crystal; theory; shortest bond from adsorbate C to surface Ru [Å]; longest C-C bond length within the adsorbate [Å]
CH3C(C)C(CH)CH3 adsorbed on Ru(10-11); rev-vdW-DF2; 2.04; 1.51